compound; symmetry; system; theory; remark; Franck–Condon shift dFC in charge state -1, from the geometry of charge state -2 [eV]; Huang–Rhys factor in charge state -1, starting from the geometry of charge state -2
monoclinic hafnium(IV) oxide; P21/c; pair made of a Hf vacancy and a W-on-Hf substitution (VHf–WHf), net spin 1 μB at charge -1 and 0 μB at charge -2; DFT (r2SCAN); "one charge is never the lowest (negative U); from an extrapolated curve; such values missed their lab check"; 1.14; 35